transition-state theory on optB88-vdW//r2SCAN+rVV10 run on amorphous SiO2 with 4.1 OH/nm², bis(cyclopentadienyl)cobalt adsorbed on a full inhibitor layer of bis(dimethylamino)dimethylsilane (bound by SiMe2(NMe2)2 + H* → SiC4H12N* + C2H7N; 2.1 per nm²), less one molecule per cell,, A = 1.45 nm², P = 10 Pa (remark: not checked against measurements; one patch of a glass that a learned potential made; the reference layer relaxed to a lower form; the slab has a lower form; with estimated vibrations) finished: log10 of the equilibrium fractional coverage by the intact molecule, ignoring reactions (250 °C) = -4.0
transition-state theory on rev-vdW-DF2//r2SCAN+rVV10 run on bare Ru(0001), methoxo(methyl)bis(methylcyclopentadienyl)hafnium adsorbed on a full inhibitor layer of butanethiol (bound by BuSH → C4H9S* + ½ H2; 5.7 per nm²), less one molecule per cell,, 1.57 nm² cell, gas at 10 Pa (remark: not checked against measurements; with estimated vibrations) finished: log10 of the equilibrium fractional coverage by the intact molecule, ignoring reactions (250 °C) = -9.2
transition-state theory on r2SCAN+rVV10 run on bare Mo(110) surface, benzaldehyde adsorbed, A = 1.12 nm², P = 10 Pa finished: log10 of the equilibrium fractional coverage by the intact molecule, ignoring reactions (250 °C) = 0.0
transition-state theory on rev-vdW-DF2//r2SCAN+rVV10 run on bare TiN(100) surface, HfCl4 adsorbed on a full inhibitor layer of butylphosphonic acid (bound by BuPO3H2 → PC4H10O3* + ½ H2; 5.6 per nm²), less one molecule per cell,, A = 1.78 nm², P = 10 Pa (remark: not checked against measurements; with estimated vibrations) finished: log10 of the equilibrium fractional coverage by the intact molecule, ignoring reactions (250 °C) = -9.8
transition-state theory on rev-vdW-DF2//r2SCAN+rVV10 run on bare W(110), tetrakis(dimethylamido)hafnium adsorbed on a full inhibitor layer of pyridine (bound by pyridine → C5H4N* + ½ H2; 4.7 per nm²), 1.48 nm² cell, gas at 10 Pa (remark: not checked against measurements; with estimated vibrations) finished: log10 of the equilibrium fractional coverage by the intact molecule, ignoring reactions (250 °C) = -10.5
transition-state theory on optB88-vdW//r2SCAN+rVV10 run on amorphous Al2O3 with 7.2 OH per nm², (tert-butyl)(dimethylamino)dimethylsilane adsorbed, 1.11 nm² cell, gas at 10 Pa (remark: not checked against measurements; one patch of a glass that a learned potential made; the slab has a lower form) finished: log10 of the equilibrium fractional coverage by the intact molecule, ignoring reactions (250 °C) = -3.7
transition-state theory on optB88-vdW//r2SCAN+rVV10 run on amorphous Si3N4 with 4.3×10¹⁴ cm⁻² NH2 and 4.3×10¹⁴ cm⁻² NH, benzotriazole adsorbed, A = 1.16 nm², P = 10 Pa (remark: not checked against measurements; one patch of a glass that a learned potential made; the slab has a lower form) finished: log10 of the equilibrium fractional coverage by the intact molecule, ignoring reactions (250 °C) = -2.3
transition-state theory on rev-vdW-DF2//r2SCAN+rVV10 run on bare Cu(111), tetrakis(dimethylamido)hafnium adsorbed on a full inhibitor layer of diethyl sulfide (bound by Et2S → C4H9S* + ½ H2; 2.7 per nm²), 1.48 nm² cell, gas at 10 Pa (remark: not checked against measurements; with estimated vibrations) finished: log10 of the equilibrium fractional coverage by the intact molecule, ignoring reactions (250 °C) = -9.9
transition-state theory on ωB97M-V//r2SCAN+rVV10 run on amorphous HfO2 with 6.7 OH/nm², H2O adsorbed on a full inhibitor layer of hexanethiol (bound by HexSH + OH* → C6H13S* + H2O; 4.2 per nm²), A = 1.19 nm², P = 10 Pa (remark: r2SCAN+rVV10 missed its lab check on layers' densities and losses; one patch of a glass that a learned potential made) finished: log10 of the equilibrium fractional coverage by the intact molecule, ignoring reactions (250 °C) = -5.0